{"formula": "Ge(100)-(2×1) slab, one OH plus one H per dimer, every OH on the same row side, after Cl substitution of 2.3 OH per square nanometre", "case": "reaction OH(surface) + HCl(g) → Cl(surface) + H2O(g), in-plane supercell area: 1.28 nm2", "xc": "rev-vdW-DF2//r2SCAN+rVV10", "remark": "r2SCAN+rVV10 missed its lab check on metals", "mean reaction energy (from zero up to this coverage) [eV]": -0.60, "mean reaction energy (from 1.6 per nm² up to this coverage) [eV]": -0.55}